Calculated properties

[AMSET without the carriers' screening of phonons (r2SCAN's bands fitted to HSE06's, with spin-orbit coupling)] Rb2GaAlSn4 [Cc], temperature: 600, bands: hse06, carriers: holes, doping: 19: ratio of the best axis's peak power factor with holes at 600 K by AMSET to the worst axis's at that doping = 4.5